First-principles data

| compound | space group | case | functional | remark | result |
|---|---|---|---|---|---|
| CuTe2I | - | sheet | PBEsol | - | ionization energy 5.13 eV |
| Tl2ClBr | R-3m | - | PET-OMat-S (machine-learned potential) | - | shear modulus (Hill average) 7.07 GPa; Young's modulus (Hill average) 18.78 GPa; elastic constant C11 26.94 GPa; elastic constant C12 12.38 GPa; elastic constant C13 15.19 GPa; elastic constant C33 23.99 GPa |
| Ti4NiP | P4/mcc | - | PBEsol | - | formation energy -0.67 eV per atom |
| Na2H2OTe | Pm | -3% uniaxial strain parallel to [010] | PBEsol | - | energy relative to the unstrained cell 2.121 meV/atom; uniaxial stress, positive in tension -1.237 GPa |
| InScO3 | R3c | - | HSE06 | - | calculated band gap 4.17 eV |
| LaAs3O8 | Cm | under 3 GPa pressure | PBEsol | - | calculated smallest direct gap 1.640 eV |
| WFe | Cmmm | +2% uniaxial strain parallel to [001] | PBEsol | - | magnetic moment 0.00 μB per atom |
| VS2 (vanadium disulfide) | - | sheet, uniaxial ΔL/L0 = +3% along the in-plane direction orthogonal to a shortest lattice vector | r2SCAN | without LO-TO splitting | highest zone-center phonon 432 cm⁻¹ |